- diamond cubic Si (Fd-3m), N on Si's site next to a vacancy of Si, in its lowest form at each charge: DFT-HSE06 P_min (q = 0), lowest principal value of the elastic dipole tensor P_ij (P > 0 for expansion) -38.0 eV, intermediate eigenvalue of the elastic dipole tensor in charge state 0 (positive for lattice expansion) -21.3 eV, maximum eigenvalue of the elastic dipole tensor P_ij for q = 0 (positive = expansive) -3.2 eV
- HfZrO4 (Pc), W on Hf's site, an ordered alloy, in its lowest form at each charge: DFT-r2SCAN (remark: the supercell may bias an open shell's anisotropy; not checked against measurements) minimum principal component of the elastic dipole tensor, charge state +1, Fermi level at the valence band maximum (positive for expansion) -8.0 eV, middle eigenvalue of the elastic dipole tensor, charge state +1, E_F at the valence band maximum (positive for lattice expansion) -6.2 eV, highest principal component of the elastic dipole tensor, P_max (charge state +1, Fermi level at the valence band maximum, positive for expansion of the host) -3.0 eV